DFT results

crystal, case, functional, density of states within about 0.2 eV of the Fermi level [states/eV per atom]
BaAuGa2, "(11-20) thin film, ~9 Å thick, indexed on the ordered crystal's axes, outermost Ga replaced by Al", GGA-PBEsol, 0.592